Simulation summary

- decomposition of SiH<sub>2</sub>I<sub>2</sub>* to SiH<sub>2</sub>I* + I* over silicon-terminated Mo<sub>3</sub>Si(110) with preadsorbed chlorine (8.9 atoms/nm²), in-plane cell area 1.35 nm²: rev-vdW-DF2 (remark: this method missed its lab check on clean surfaces' barriers; it may split as it lands; the layer rearranges into a higher form than its reference, and a lower one may exist) activation barrier from the adsorbed reactant 2.93 eV
- indium vacancy (V_In) close to the interface of arsenic-terminated In<sub>0.5</sub>Ga<sub>0.5</sub>As(001) with Al<sub>2</sub>O<sub>3</sub>, 2.3 Å into the In<sub>0.5</sub>Ga<sub>0.5</sub>As from interface 2, lower As-terminated (001) In<sub>0.5</sub>Ga<sub>0.5</sub>As surface against Al<sub>2</sub>O<sub>3</sub>, 4 As nearest neighbours: r2SCAN meta-GGA (remark: one site in one model; one charge is only metastable; includes a wider rearrangement of the stack; the same calculation in HSE06 missed its lab check) transition level above valence band of In0.5Ga0.5As (-2/-3) 0.96 eV
- cubic In<sub>2</sub>O<sub>3</sub>, C<sub>O</sub>–Sn<sub>In</sub>, charge state 0, total spin 1/2, In site with CN = 6 (avg. In–O 2.18 Å), point group ≈ C1: DD-PBE0 on HSE06 geometries net spin on all the C atoms 0.71 electrons, net spin on all the In atoms 0.07 electrons, net spin on all the O atoms 0.22 electrons, net spin on all the Sn atoms 0.00 electrons
- TiC (Fm-3m), Sn migration by the vacancy mechanism, on C's site, paired with a vacancy of C, rich limits set by the pure elements or spontaneous vacancies, ignoring other compounds: RPBE on r2SCAN geometries (remark: the same calculation in r2SCAN missed its lab check; diffusion in real samples may be far faster) activation energy of diffusion with equilibrium vacancies (Ti-rich) 2.51 eV, activation energy of diffusion with equilibrium vacancies (C-rich) 3.01 eV